Calculations on rhombohedral indium aluminum nitride In2Al3N5 (space group R-3m, No. 166) (5 GPa) with DFT-LDA yield a computed smallest direct gap of 2.651 eV.